DFT results

Hf2TiRh3Ni2B (Amm2) was studied in r2SCAN meta-GGA, where its mean interatomic distance between titanium and its 13 nearest neighbouring atoms equals 2.764 Å.